Calculated properties

When indium monophosphide (InP) (F4̄3m, cubic) ([100] tensile test at a constant confining pressure of 4 GPa, other stresses relaxed, stress and strain measured from the hydrostatically compressed state) is calculated with DFT (PBEsol) (remark: past the first instability in r2SCAN), the σ_true at 25% tensile strain is 18.3 GPa. When an ordered alloy with Nb substituting for 1 of 16 Ru atoms in elemental ruthenium (Ru) (P6₃/mmc, hexagonal) (electrically neutral P6̄m2 cell of Ru₁₅Nb, tensile test along [0001], fully relaxed apart from the imposed strain) is calculated with RPBE, the σ_true at 1% tensile strain is 4.86 GPa, the σ_true at 2.5% tensile strain is 11.6 GPa, the σ_true at 5% tensile strain is 21.4 GPa, the σ_true at 7.5% tensile strain is 29.4 GPa, the σ_true at 10% tensile strain is 34.4 GPa and the σ_true at 11.2% tensile strain is 35.0 GPa. When titanium monoaluminide (TiAl) (P4/mmm, tetragonal) (L1₀, constrained uniaxial strain normal to (110), lateral strains zero) is calculated with DFT (PBEsol) (remark: past the first instability in r2SCAN), the σ_true at 12% tensile strain is 15.9 GPa, the σ_true at 15% tensile strain is 17.9 GPa, the σ_true at 18% tensile strain is 19.2 GPa, the σ_true at 21% tensile strain is 20.1 GPa, the σ_true at 24% tensile strain is 20.3 GPa and the σ_true at 27% tensile strain is 20.3 GPa. We ran r2SCAN meta-GGA on rhodium monosilicide (RhSi) (P2₁3, cubic) (B20 structure, tensile strain along [111] with all other stress components zero) and found that its σ_true at 15% tensile strain is 19.2 GPa, its σ_true at 17.5% tensile strain is 19.5 GPa, its σ_true at 20% tensile strain is 19.6 GPa, its σ_true at 22.5% tensile strain is 19.5 GPa and its σ_true at 25% tensile strain is 19.1 GPa.